Calculated properties

gaseous NbMe2, name: dimethylniobium
functional: binary-encounter-Bethe (BEB) theory on G0W0 levels//ωB97X-D3(BJ)
remark: not checked against measurements
electron-impact ionization rate coefficient (Maxwellian electrons, kT = 2 eV): 1.4e-15 m³/s
electron-impact ionization rate coefficient (Maxwellian electrons, kT = 3 eV): 7.3e-15 m³/s
electron-impact ionization rate coefficient (Maxwellian electrons, kT = 5 eV): 3.3e-14 m³/s
electron-impact ionization rate coefficient (Maxwellian electrons, kT = 10 eV): 1.3e-13 m³/s

gaseous TeH(iPr), name: hydrido(isopropyl)tellurium
functional: binary-encounter-Bethe (BEB) theory on G0W0 levels//ωB97X-D3(BJ)
remark: not checked against measurements
electron-impact ionization rate coefficient (Maxwellian electrons, kT = 2 eV): 9.2e-16 m³/s
electron-impact ionization rate coefficient (Maxwellian electrons, kT = 3 eV): 5.5e-15 m³/s
electron-impact ionization rate coefficient (Maxwellian electrons, kT = 5 eV): 2.8e-14 m³/s
electron-impact ionization rate coefficient (Maxwellian electrons, kT = 10 eV): 1.2e-13 m³/s